First-principles data

intermetallic SrLa₂Ga₆ (P6/mmm) was studied in r²SCAN, where its magnetization M equals 0.00 μ_B/atom.